Compound; Theory; Mean electron effective mass [electron masses]
cubic BAs; TASK; 0.27